{"compound": "alpha-quartz O2Si", "system": "pair made of a F-on-O substitution and an As-on-Si substitution, charge +1, spin 1/2, about C1 symmetry, nucleus: O with 2 Si at 1.61 to 1.63 Å, 3.13 Å from the atom with the most spin", "method": "PBEsol on HSE06 geometries", "remark": "this charge is never the stable one", "¹⁷O A_iso [MHz]": -4.05, "¹⁷O axial hyperfine parameter b with A∥ = a + 2b [MHz]": -1.77, "eQV_zz/h at the ¹⁷O nucleus [MHz]": -4.93, "net unpaired spin inside the atomic Voronoi polyhedron [electrons]": 0.014}
{"compound": "m-HfO2", "system": "Ti-on-Hf substitution, charge -1, spin 1/2, about C1 symmetry, nucleus: O with 3 Hf at 2.11 to 2.21 Å and 1 Ti at 2.19 Å, 2.19 Å from the atom with the most spin", "method": "HSE06", "¹⁷O A_iso [MHz]": 1.58, "¹⁷O axial hyperfine parameter b with A∥ = a + 2b [MHz]": -1.99, "eQV_zz/h at the ¹⁷O nucleus [MHz]": 0.66, "η_EFG": 0.73, "net unpaired spin inside the atomic Voronoi polyhedron [electrons]": 0.014, "p-orbital spin population in the atom's PAW sphere [electrons]": 0.001}